With r²SCAN+D3(BJ), we obtain for 2H-WS2 in P6_3/mmc (-4.5% uniaxial strain along [1-100]) a mean transverse strain of 0.889 %.

With HSE06+D3, we obtain for Al2Mg2Te4Se in P-3m1 (-0.5% uniaxial strain along [1-100]) a mean transverse strain of 0.117 %.

Calculations on geikielite (MgTiO3) in R-3 (-4.5% uniaxial strain along [0001]) with r²SCAN yield a mean transverse strain of 0.920 %.

Calculations on Al4Ir6VTa in I4/mmm (+2.4% uniaxial strain along [001]) with GGA-PBEsol yield a mean transverse strain of -0.730 %.

Calculations on ZnBeSeTe in R3m (+3% uniaxial strain along [1-100]) with r²SCAN yield a mean transverse strain of -0.694 %.

With r²SCAN, we obtain for AlScCO in P6_3mc (-0.8% uniaxial strain along [1-100]) a mean transverse strain of 0.157 %.

Calculations on ZnRuTi2 in P4/mmm (-2% uniaxial strain along [001]) with r²SCAN yield a mean transverse strain of 0.621 %.

Calculations on Hf3Se2 in I4/mmm (+1.5% uniaxial strain along [110]) with r²SCAN+D3(BJ) yield a mean transverse strain of -0.385 %.

Calculations on Al5In2P3As4 in R3m (-3% uniaxial strain along [0001]) with r²SCAN yield a mean transverse strain of 0.663 %.

Calculations on tetragonal CuSrO2 (+3.6% uniaxial strain along [110]) with r²SCAN yield a mean transverse strain of -0.779 %.

Calculations on Al2Ag2La in I4/mmm (+1% uniaxial strain along [110]) with r²SCAN yield a mean transverse strain of -0.333 %.

Calculations on LiNbO3-type SnZnO3 in R3c (+2.25% uniaxial strain along [0001]) with r²SCAN yield a mean transverse strain of -0.578 %.

Calculations on Zr2SSeTe2 in P3m1 (+1% uniaxial strain along [11-20]) with r²SCAN+D3(BJ) yield a mean transverse strain of -0.203 %.

Calculations on Al3CuFe2 in P4/mmm (+0.75% uniaxial strain along [110]) with GGA-PBEsol yield a mean transverse strain of -0.173 %.

Calculations on A-type Y2O3 in P-3m1 (+0.75% uniaxial strain along [1-100]) with r²SCAN yield a mean transverse strain of -0.318 %.

With r²SCAN, we obtain for NiAs-type NbS in P63/mmc (+1% uniaxial strain along [1-100]) a mean transverse strain of -0.321 %.

With r²SCAN, we obtain for MoN in P63/mmc (-0.75% uniaxial strain along [0001]) a mean transverse strain of 0.189 %.

With r²SCAN+rVV10, we obtain for W3MoSe2Te6 in P3m1 (+1.2% uniaxial strain along [1-100]) a mean transverse strain of -0.235 %.

With r²SCAN, we obtain for NaYO2 in P63/mmc (+1% uniaxial strain along [11-20]) a mean transverse strain of -0.192 %.

With r²SCAN, we obtain for hcp Ru (-3% uniaxial strain along [11-20]) a mean transverse strain of 0.683 %.

With r²SCAN, we obtain for GaIn2As2Sb in P3m1 (+1.6% uniaxial strain along [0001]) a mean transverse strain of -0.356 %.

Calculations on ZnCuPtSr in R3m (+2.4% uniaxial strain along [1-100]) with r²SCAN yield a mean transverse strain of -0.720 %.

With r²SCAN, we obtain for TaLi7O6 in R3 (-2.4% uniaxial strain along [0001]) a mean transverse strain of 0.717 %.

Calculations on AlIn5P4Sb2 in P3m1 (-1.5% uniaxial strain along [1-100]) with r²SCAN yield a mean transverse strain of 0.441 %.

With r²SCAN+D3(BJ), we obtain for beta-GaSe (-1.5% uniaxial strain along [1-100]) a mean transverse strain of 0.332 %.

Calculations on Al3NP2 in P-4m2 (+3% uniaxial strain along [001]) with r²SCAN yield a mean transverse strain of -0.943 %.

Calculations on AlNi2Mg in P4/mmm (+1.5% uniaxial strain along [110]) with r²SCAN yield a mean transverse strain of -0.429 %.

Calculations on Cd5Se3Te2 in R3m (+0.75% uniaxial strain along [0001]) with HSE yield a mean transverse strain of -0.217 %.

Calculations on Al4CdP4Te in R3m (+1% uniaxial strain along [11-20]) with r²SCAN yield a mean transverse strain of -0.251 %.

With r²SCAN, we obtain for HgZnZr2Sc8 in I4/mmm (+2% uniaxial strain along [110]) a mean transverse strain of -0.564 %.

Calculations on CuAu2Pt3 in P-3m1 (-0.5% uniaxial strain along [1-100]) with r²SCAN yield a mean transverse strain of 0.179 %.

With HSE, we obtain for B7NP6 in I-4m2 (-1.2% uniaxial strain along [001]) a mean transverse strain of 0.228 %.